Computed values

At the DFT (r2SCAN) level, NdRhGe2 (Cmcm, no. 63) shows a volume of 20 Å3/atom.

According to r²SCAN+U, SrLaMo2O8 (I-4, no. 82) has a volume of 14 Å3/atom.